Simulation summary

At the r2SCAN shifted to the HSE06 gap level, Mg2NiH4 [#15] shows a RI at 589 nm (along b) of 2.71, a n(589 nm) at 38° from c of 2.71 and a real part of the refractive index at 589 nm with the electric field 15° off the a axis of 2.73.
According to r2SCAN+rVV10 shifted to the HSE06 gap, CdSb2 [#96] has a refractive index for 589 nm light polarised normal to the c axis of 4.50 and a refractive index along the c axis at 589 nm of 4.43.
At the r2SCAN+rVV10 shifted to the HSE06 gap level, CuMn2InSe4 [#121] shows a refractive index for 589 nm light polarised normal to the c axis of 3.09 and a refractive index along the c axis at 589 nm of 3.05.
At the r2SCAN+rVV10 shifted to the HSE06 gap level, C8H6Br4 [#2] shows a real part of the refractive index at 589 nm with the electric field 19° off the a axis of 1.72, an index of refraction at 589 nm along a principal axis tilted 32° from b of 1.95 and a n(589 nm) at 27° from c of 2.10.
At the r2SCAN shifted to the HSE06 gap level, TbBi2O4Cl [#123] shows a refractive index for 589 nm light polarised normal to the c axis of 2.33 and a refractive index along the c axis at 589 nm of 2.25.
According to r2SCAN shifted to the HSE06 gap, MoCr2Si6 [C222] has a RI at 589 nm (along a) of 6.90, a RI at 589 nm (along b) of 7.13 and a refractive index along the c axis at 589 nm of 5.15.
At the r2SCAN+rVV10 shifted to the HSE06 gap level, NaI·H2O [#51] shows a RI at 589 nm (along a) of 1.71, a RI at 589 nm (along b) of 1.77 and a refractive index along the c axis at 589 nm of 1.77.
At the r2SCAN+U+rVV10 shifted to the HSE06 gap level, Li2MoBr6 [#148] shows a refractive index for 589 nm light polarised normal to the c axis of 1.95 and a refractive index along the c axis at 589 nm of 2.08.
At the r2SCAN shifted to the HSE06 gap level, KPt3AlO8 [#8] shows a refractive index along the c axis at 589 nm of 2.36, a refractive index along a* (λ = 589 nm) of 2.54 and a RI at 589 nm (along b) of 2.57.
According to r2SCAN+rVV10 shifted to the HSE06 gap, C11H18N2O2 [P-1] has a real part of the refractive index at 589 nm with the electric field 3° off the a axis of 1.59, a refractive index along the c axis at 589 nm of 1.64 and an index of refraction at 589 nm for polarization perpendicular to the ac-plane of 1.68.
At the r2SCAN+rVV10 shifted to the HSE06 gap level, KMgIrCl6 [#163] shows a refractive index for 589 nm light polarised normal to the c axis of 1.83 and a refractive index along the c axis at 589 nm of 1.80.
At the r2SCAN+rVV10 shifted to the HSE06 gap level, C12H10Cl2Cu2N2 [P21/c] shows a real part of the refractive index at 589 nm with the electric field 23° off the a axis of 1.76, a n(589 nm) at 27° from c of 2.05 and a RI at 589 nm (along b) of 3.53.